Computed values

[r2SCAN] Sc4PdPt2Au [R-3m] (remark: metallic, and in good metals electrons carry most of the heat): bulk over shear modulus = 3.15, longitudinal sound speed = 4.36 km/s, transverse sound speed = 2.06 km/s, mean sound speed = 2.32 km/s, Debye temperature = 262 K, minimum lattice thermal conductivity = 0.68 W/(m K)